Calculated properties

According to r²SCAN+rVV10, a cluster of 5 Ni atoms on α-cristobalite SiO2(101) terminated by 2.4 OSi(CH3)3 and 2.4 OH groups per square nanometer (lowest-energy 2D structure, lying flat) (remark: may include a change of the surface itself; an atom lies within the surface; the flat form isn't level) has a smallest Ni-Ni separation within the cluster of 2.22 angstrom, a d_min(H_surf) of 1.56 angstrom, a qB(cluster) of 0.42 e, a Hirshfeld net spin population N↑ − N↓ of the cluster of 2.1 μ_B and a metal–support adhesion energy of the whole cluster, with the free cluster held in its adsorbed shape (positive if bound) of 2.23 eV.